At the r2SCAN level, AlB2-type ThAl2 (uniaxial strain ε = +2.4% along [0001]) (remark: without LO-TO splitting) shows a maximum zone-center phonon frequency (no LO-TO splitting) of 405 cm^-1.

At the CHGNet 0.3.0 (machine-learned potential) level, TaSb2VO10 (Amm2) (remark: without LO-TO splitting) shows a maximum zone-center phonon frequency (no LO-TO splitting) of 881 cm^-1.